| Formula | System | Functional | Remark | Result |
|---|---|---|---|---|
| amorphous InGaZnO4 of low density (5.24 g/cm³) | Zn atom (neighbours O at 1.96, 1.97, 1.97 and 2.00 Å; nearest metal Ga at 2.76 Å), defect-free, quenched sample 2 | r2SCAN ΔSCF | not checked against measurements; a learned potential made the glass | core-level Zn 2p binding-energy shift (relative to its element's mean in the defect-free film) 0.11 eV |
| bare m-HfO<sub>2</sub>(-111) surface | surface Hf atom (bonded to 6 O, and to N of the adsorbate; 0.8 Å below the adsorbate-free surface's top heavy atom; one of 2 alike) beside intact adsorbed HfCp(NMe2)3, θ = 0.76 nm⁻² | r2SCAN ΔSCF on r2SCAN+rVV10 geometries | its lab check passed, but had no case like this; less sure for a transition metal in a compound | core-level Hf 4f7/2 binding-energy shift (relative to the substrate's own line) -0.23 eV; initial-state part of the Hf 4f7/2 shift (relative to the substrate's own line) -0.23 eV; final-state (screening) part of the Hf 4f7/2 shift (relative to the substrate's own line) 0.00 eV |
| Al adsorbed on free-standing single-layer 2H-MoTe<sub>2</sub> | - | rev-vdW-DF2 | a carrier spreads over the cell; such values missed their lab check | transition level above valence band (+1/0) 0.80 eV; transition level below conduction band (+1/0) 0.31 eV; transition level relative to the vacuum level (+1/0) -4.28 eV |
| bare (110) face of tungsten | reaction HfCl4 → HfCl3* + Cl* at a full inhibitor layer of C6H6 (bound by C6H6 → C6H5* + ½ H2; 2.7 per nm²), less one molecule per cell,, surface cell area 1.48 nm², p = 10 Pa | transition-state theory on optB88-vdW//r2SCAN+rVV10 | not checked against measurements; from a constrained structure, not a true saddle; with estimated vibrations | Arrhenius activation energy of the reaction from the adsorbed state (250 °C) 0.13 eV; log10 of the rate constant of the reaction from the adsorbed state in s⁻¹ (250 °C) 11.9; log10 of the reverse rate constant in s⁻¹ (250 °C) 12.1; log10 of the forward rate per site in s⁻¹, ignoring the reverse reaction (250 °C) 4.1 |